an extra Mo atom in amorphous CaMgSi2O6, charge +3, Fermi level at mid-gap, mean over cells' lowest sites by r²SCAN+rVV10 on r²SCAN geometries (remark: not checked against measurements; a learned potential made the glass) -> solution energy relative to bulk Mo 1.06 eV, formation energy with μ_Mo set to the energy of an isolated Mo atom -4.93 eV
trigonal ditungsten carbide [P-31m], platinum-for-carbon substitution, the lowest of the inequivalent sites, rich limits set by the pure elements or spontaneous vacancies, ignoring other compounds by PBEsol on r²SCAN geometries (remark: not checked against measurements) -> solution energy of Pt under W-rich conditions, relative to bulk Pt 4.77 eV, solution energy of Pt under C-rich conditions, relative to bulk Pt 4.98 eV
added V atom in a-Zr41Si11N48, relaxed from the largest voids, mean over sites by RPBE on r²SCAN geometries (remark: not checked against measurements; a learned potential made the glass) -> solution energy relative to bulk V 0.36 eV
tetragonal TiTaN2 [I4_1/amd], H trapped at a vacancy of Ta, H next to 1 N, one Ti atom moved from its own site to a site of Ta, including the vacancy's formation, H taken from H2 gas, removed Ta referred to the pure element by PBEsol on rescaled r²SCAN geometries (remark: not checked against measurements; the real crystal is probably full of vacancies, unlike this ideal one) -> solution energy without ZPE correction 1.29 eV, heat of solution with the ZPE correction calculated in r2SCAN 1.46 eV
cubic ruthenium aluminide [Pm-3m], iridium-for-aluminum substitution, rich limits set by the pure elements or spontaneous vacancies, ignoring other compounds by PBEsol on r²SCAN geometries (remark: not checked against measurements) -> solution energy of Ir under Ru-rich conditions, relative to bulk Ir 0.88 eV, solution energy of Ir under Al-rich conditions, relative to bulk Ir 2.14 eV
hexagonal vanadium disilicide [P6_222], B trapped at a vacancy of V, B next to 4 Si and 3 V, including the vacancy's formation, B taken from B2H6 with release of H2, removed V referred to the pure element by r2SCAN (remark: not checked against measurements) -> solution energy without ZPE correction 4.29 eV, solution energy E_sol including zero-point energy 3.97 eV
tetragonal Ta4N5 [I4/m], O trapped at a vacancy of N, the lowest of the inequivalent N sites, O next to 5 Ta and 1 N, including the vacancy's formation, O taken from O2 gas, removed N referred to the pure element by PBEsol on rescaled r²SCAN geometries (remark: not checked against measurements) -> solution energy without ZPE correction -1.18 eV, heat of solution with the ZPE correction calculated in r2SCAN -1.16 eV
InGaZnO4 glass, one Kr atom, at one cell's lowest site, centred 1.67 Å from the nearest atom of the undisturbed glass, closest contact Kr to O 2.75 Å by rev-vdW-DF2 on r²SCAN+rVV10 geometries (remark: not checked against measurements; a learned potential made the glass; bonds of the glass change; the energy may include a settling of the glass) -> solution energy (relative to the free gas, negative if bound) 1.84 eV
hexagonal niobium diboride [P6/mmm], fluorine interstitial defect, most stable site, F next to 1 B, F taken from F2 gas by PBEsol on rescaled r²SCAN geometries (remark: not checked against measurements; the real crystal is probably full of vacancies, unlike this ideal one) -> solution energy without ZPE correction 3.55 eV, heat of solution with the ZPE correction calculated in r2SCAN 3.60 eV
hexagonal molybdenum monocarbide [P-6m2], gold-for-carbon substitution by r2SCAN (remark: not checked against measurements) -> solution energy of Au relative to bulk Au and diamond 8.60 eV
trigonal ditantalum nitride [P-31m], helium interstitial defect, most stable site, He next to 3 Ta and 3 N, He taken from He gas by r2SCAN (remark: not checked against measurements) -> solution energy without ZPE correction 4.74 eV, solution energy E_sol including zero-point energy 4.84 eV
orthorhombic rhodium silicide [Pnma], germanium interstitial defect by RPBE on r²SCAN geometries (remark: not checked against measurements; it pushes an atom of Si off its site) -> solution energy of Ge relative to bulk Ge 2.74 eV
Os [P63/mmc], K on Os's site by RPBE on r²SCAN geometries (remark: not checked against measurements) -> solution energy of K relative to bulk K 8.02 eV
cubic zirconium nitride [Fm-3m], niobium interstitial defect by optB86b-vdW on r²SCAN geometries (remark: not checked against measurements) -> solution energy of Nb relative to bulk Nb 10.12 eV
trigonal Ni2Al3 [P-3m1], platinum-for-aluminum substitution, the lowest of the inequivalent sites, rich limits set by the pure elements or spontaneous vacancies, ignoring other compounds by PBEsol on r²SCAN geometries (remark: not checked against measurements) -> solution energy of Pt under Ni-rich conditions, relative to bulk Pt -0.54 eV, solution energy of Pt under Al-rich conditions, relative to bulk Pt 0.49 eV
cubic cobalt disilicide [Fm-3m], osmium-for-cobalt substitution by RPBE on r²SCAN geometries (remark: not checked against measurements) -> heat of solution of osmium (references: bulk Os and bulk Co) 1.24 eV
added Ir atom in a-LaAlO3, charge +3, Fermi level at mid-gap, mean over cells' lowest sites by r²SCAN+rVV10 on r²SCAN geometries (remark: not checked against measurements; a learned potential made the glass) -> solution energy relative to bulk Ir 4.02 eV, formation energy with μ_Ir set to the energy of an isolated Ir atom -3.56 eV
hexagonal tungsten carbide [P-6m2], N trapped at a vacancy of W, N next to 5 W and 1 C, host C displaced off the lattice sites, including the vacancy's formation, N taken from NH3 with release of H2, removed W referred to the pure element by r²SCAN+rVV10 on rescaled r²SCAN geometries (remark: not checked against measurements) -> solution energy without ZPE correction 6.88 eV, heat of solution with the ZPE correction calculated in r2SCAN 6.46 eV
hexagonal hafnium diboride [P6/mmm], tin-for-boron substitution, rich limits set by the pure elements or spontaneous vacancies, ignoring other compounds by PBEsol on r²SCAN geometries (remark: not checked against measurements; may not be converged with the cell's size) -> solution energy of Sn under Hf-rich conditions, relative to bulk Sn 6.31 eV, solution energy of Sn under B-rich conditions, relative to bulk Sn 7.93 eV
tetragonal Nb4N3 [I4/mmm], yttrium-for-niobium substitution, the lowest of the inequivalent sites, rich limits set by the pure elements or spontaneous vacancies, ignoring other compounds by r2SCAN (remark: not checked against measurements) -> solution energy of Y under Nb-rich conditions, relative to bulk Y -0.60 eV, solution energy of Y under N-rich conditions, relative to bulk Y -2.23 eV
added Y atom in a-La2O3, charge +3, Fermi level at mid-gap, mean over cells' lowest sites by r²SCAN+rVV10 on r²SCAN geometries (remark: not checked against measurements; a learned potential made the glass; the glass settled further in some cells) -> solution energy relative to bulk Y -7.04 eV, formation energy with μ_Y set to the energy of an isolated Y atom -11.38 eV
orthorhombic titanium monosilicide [Pnma], gallium interstitial defect by r2SCAN (remark: not checked against measurements; it pushes an atom of Si off its site) -> solution energy of Ga relative to bulk Ga 4.18 eV
tetragonal dititanium nitride [P4_2/mnm], indium interstitial defect by RPBE on r²SCAN geometries (remark: not checked against measurements; a lower, disordered structure isn't counted) -> solution energy of In relative to bulk In 6.66 eV
tetragonal niobium trialuminide [I4/mmm], manganese-for-niobium substitution by optB86b-vdW on r²SCAN geometries (remark: not checked against measurements) -> heat of solution of manganese (references: bulk Mn and bulk Nb) 1.24 eV
added Ir atom in a-Si4O5N2, charge 0, mean over cells' lowest sites by r²SCAN+rVV10 on r²SCAN geometries (remark: not checked against measurements; a learned potential made the glass) -> solution energy relative to bulk Ir 2.49 eV, formation energy with μ_Ir set to the energy of an isolated Ir atom -5.09 eV
cubic ScAl [Pm-3m], argon interstitial defect, most stable site, Ar next to 2 Al and 4 Sc, host Al displaced off the lattice sites, Ar taken from Ar gas by r²SCAN+rVV10 on rescaled r²SCAN geometries (remark: not checked against measurements) -> solution energy without ZPE correction 7.34 eV, heat of solution with the ZPE correction calculated in r2SCAN 7.38 eV
hexagonal Ti2AlN [P6_3/mmc], Cl trapped at a vacancy of Ti, Cl next to 3 Ti, one Al atom moved from its own site to a site of Ti, including the vacancy's formation, Cl taken from HCl with release of H2, removed Ti referred to the pure element by r2SCAN (remark: not checked against measurements) -> solution energy without ZPE correction 4.01 eV, solution energy E_sol including zero-point energy 4.01 eV
an extra Mg atom in borophosphosilicate glass with three B and two P to 14 Si, charge +2, Fermi level at mid-gap, mean over cells' lowest sites by r2SCAN (remark: not checked against measurements; the glass is a bond-switching model) -> solution energy relative to bulk Mg -1.26 eV, formation energy with μ_Mg set to the energy of an isolated Mg atom -2.97 eV
an extra W atom in amorphous In2O3, charge +6, Fermi level at mid-gap, mean over cells' lowest sites by HSE06 on r²SCAN geometries (remark: not checked against measurements; a learned potential made the glass) -> formation energy with μ_W set to the energy of an isolated W atom -16.79 eV
added Pd atom in a-Ru50Zr50, relaxed from the largest voids, mean over sites by PBEsol on r²SCAN geometries (remark: not checked against measurements; a learned potential made the glass) -> solution energy relative to bulk Pd -0.73 eV, E_sol(TS) of the lowest-barrier hop, ref. bulk Pd 0.37 eV
orthorhombic molybdenum mononitride [Pnma], vanadium-for-molybdenum substitution, rich limits set by the pure elements or spontaneous vacancies, ignoring other compounds by PBEsol on r²SCAN geometries (remark: not checked against measurements; the perfect host can distort, which makes this less sure) -> solution energy of V under Mo-rich conditions, relative to bulk V -1.25 eV, solution energy of V under N-rich conditions, relative to bulk V -2.32 eV
added Sb atom in a-Al2O3, charge +1, Fermi level at mid-gap, mean over cells' lowest sites by DD-PBE0 on r²SCAN geometries (remark: not checked against measurements; a learned potential made the glass) -> formation energy with μ_Sb set to the energy of an isolated Sb atom -0.17 eV